Calculated properties

At the harmonic transition-state theory on RPBE//rev-vdW-DF2 level, O atom transfer from adsorbed CH3O to the Si-terminated CoSi2(111) surface, leaving CH3* shows a decadic logarithm of the forward rate coefficient in s⁻¹ at 200 °C of -6.8, a decadic logarithm of the forward rate coefficient in s⁻¹ at 300 °C of -3.4, a decadic logarithm of the forward rate coefficient in s⁻¹ at 400 °C of -1.0 and a common logarithm of the rate constant of the back reaction in s⁻¹ per site, at 300 °C and unit coverages of -5.5.
According to r2SCAN, an O atom (bonded to 2 In and 1 Ga; 3.23 Å from the defect) at an O vacancy holding two H (charge 0; as two H on metals; the missing O was bonded to 4 In; nearest metals In at 2.1 Å, In at 2.2 Å, In at 2.6 Å, In at 2.6 Å and In at 3.3 Å) in amorphous In-Ga-Zn oxide (In:Ga:Zn = 4:2:3) (remark: such values missed their lab check; a learned potential made the glass) has a C_Q (e²qQ/h) of ¹⁷O of 5.35 MHz and a ηQ of 0.55.
At the PBEsol level, the Σ9 (221)[1-10] symmetric tilt grain boundary in diamond-cubic Si (remark: from thin grains and few k-points, so it can be tenths of an eV off) shows a highest occupied state energy referenced to the bulk valence-band maximum of -0.06 eV and a lowest unoccupied level relative to the bulk conduction band minimum of 0.06 eV.
According to PBEsol, SrZn2 [Imma, #74] (r2SCAN structure, axes a < c < b) has a G/A (ballistic) across (001) of 0.401 ×10¹⁵ S/m², a G/A (ballistic) across (100) of 0.394 ×10¹⁵ S/m², a G/A (ballistic) across (010) of 0.388 ×10¹⁵ S/m², a G/A (ballistic) across (110) of 0.392 ×10¹⁵ S/m², a G/A (ballistic) across (101) of 0.392 ×10¹⁵ S/m² and a G/A (ballistic) across (011) of 0.388 ×10¹⁵ S/m².
At the harmonic transition-state theory on r2SCAN+rVV10//rev-vdW-DF2 level, the reaction chain-C6* → CCCCC* + C* on Ni/Si-terminated NiSi(111) (chain-C6: a chain of bare carbon atoms) (remark: the same calculation in rev-vdW-DF2 missed its lab check on barriers; the surface itself rearranges) shows a decadic logarithm of the forward rate coefficient in s⁻¹ at 200 °C of -9.0, a decadic logarithm of the forward rate coefficient in s⁻¹ at 300 °C of -4.9, a decadic logarithm of the forward rate coefficient in s⁻¹ at 400 °C of -1.9 and a common logarithm of the rate constant of the back reaction in s⁻¹ per site, at 300 °C and unit coverages of -4.3.
According to HSE06-D3(BJ)//r2SCAN+rVV10, the reaction Cd(hfac)* + F* + Hhfac(g) → Cd(hfac)2* + HF(g) at a top Cd atom (originally bonded to 7 F) on CdF2(111) (1.50 nm² cell) (remark: not checked against measurements) has a ΔE of ligand uptake of -0.06 eV.
According to PBE0-D3(BJ), the gas-phase reaction GaCl2(OH) → GaCl2 + OH has a Ga-O bond length to the leaving ligand in the reactant of 1.756 Å, a total Wiberg-Mayer bond order to the dissociating ligand of 0.89, a k_rel (relaxed force constant) of the bond undergoing dissociation of 410 N/m, a total Bader charge of the departing ligand in the reactant complex of -0.60 e and a bond snapping energy (electronic, unrelaxed fragments) of 412 kJ/mol.
At the HSE06 level, C on Hf's site in HfZrO4 [P21] (an ordered alloy, with the pure elements as reservoirs) (remark: a hybrid suits this metal reservoir poorly; not checked against measurements) shows a defect formation energy ΔHD,q (q = -2, EF = EV) of 17.52 eV and a defect formation energy ΔHD,q (q = -4, EF = EV) of 27.37 eV.